First-principles data

CaNi2GeSi (P4/nmm) / r2SCAN+rVV10 / volume 15.4 Å³ per atom
cubic LaAlSe3 (#221) / PBEsol / lowest optical phonon at the zone centre (negative if imaginary) -75.68 cm⁻¹
Pb5SSe2Te2 (R-3m), R-3m order with 29% unlike pairs / r2SCAN / volume 30.9 Å³ per atom
trigonal Ba3ScAl2O9 (#164), cell parameters taken from Ba3ScFe2O9 / r2SCAN / mean distance to the nearest neighbour 2.111 Å / mean distance from the Al site to its 6 nearest neighbours 1.937 Å
Mg3Hg3Se5Te (C2/m) / MACE-MPA-0 (machine-learned potential) / shear modulus (Hill average) 22.41 GPa / Young's modulus (Hill average) 58.61 GPa / Poisson's ratio (Hill average) 0.307 / longitudinal speed of sound in a polycrystal 3.420 km/s / transverse speed of sound in a polycrystal 1.803 km/s / elastic Debye temperature 208.0 K
trigonal Ga3B3As4P2 (#156) / HSE06 / calculated smallest direct gap 0.905 eV / hole mass (harmonic mean over directions) 0.215 m_e
trigonal V2PdAgS4 (#149) / PET-MAD-S 1.6 (machine-learned potential) / formation energy -0.86 eV per atom
SiSSe (P21/c), -1% uniaxial strain along [001] / LDA / energy relative to the unstrained cell 0.536 meV/atom / uniaxial stress, positive in tension -0.545 GPa
orthorhombic BiInO3 (#62) / HSE06 / calculated band gap 3.69 eV
trigonal Y3LuSc2O9 (#156), cell parameters taken from La3LuSc2O9 / HSE06 / calculated smallest direct gap 5.210 eV
tetragonal Mg2Hf2Sc (#139) / MS2 / formation energy 0.07 eV per atom
tetragonal MnPd5Bi (#123), spiral magnetic structure, 120° turn angle / PBEsol (remark: doubtful) / energy relative to the parallel start 51.08 meV per Mn atom
cubic La3Li3Bi4 (#220) / HSE06 / calculated band gap 0.68 eV
trigonal NbMo5N3 (#156) / mBEEF / density of states within about 0.2 eV of the Fermi level 0.541 states/eV per atom
orthorhombic Ni5In2 (#66), (001)-plane biaxial strain: +1.5% / r2SCAN / density of states within about 0.4 eV of the Fermi level 0.982 states/eV per atom / energy relative to the unstrained cell 4.862 meV/atom / mean in-plane stress, positive in tension 3.686 GPa
CuAu-ordered CuInS2 (#115) / r2SCAN / hole mass (harmonic mean over directions) 0.235 m_e / median energy of the optical transitions 4.530 eV [observed: CuInS2 (roquesite, I-42d): hole mass = 1.3 m_e (Hall effect)]
cubic VMoMnGe (#216) / SCAN (remark: not the ground state; doubtful) / volume 13.6 Å³ per atom
rhombohedral Ti2ZnN (#166) / r2SCAN / lattice constant a 2.998 Å / lattice constant c 19.98 Å / density 5.608 g/cm³ / mean distance to the nearest neighbour 2.254 Å / shortest distance from Ti to its first shell of neighbours 2.075 Å / longest distance from Ti to its first shell of neighbours 2.075 Å
tetragonal La2Ru2GaSi (#99) / r2SCAN / volume 22.2 Å³ per atom
triclinic C6H16Al2Cl4N2 (#2), +1% [010] uniaxial strain / HSE06+BSE / binding energy of the lowest direct exciton 1.721 eV / energy of the lowest bright exciton 5.795 eV / refractive index at 589 nm with excitons 1.690
cubic Ti3InN (#221), -2.4% [001] uniaxial strain, lateral dimensions fixed / rSCAN / calculated band gap 0.00 eV
tetragonal AgSbH6 (#139) / PBEsol / density of states within about 0.4 eV of the Fermi level 0.128 states/eV per atom
GaB3N4 (Imm2), at 6 GPa / r2SCAN+D3(BJ) / longest distance from B to its first shell of neighbours 1.574 Å / change in volume -10.88 %
TiZnCd2 (P4/mmm) / WC / elastic constant C13 83.40 GPa / elastic constant C33 136.8 GPa / elastic constant C44 69.98 GPa / Poisson's ratio (Hill average) 0.315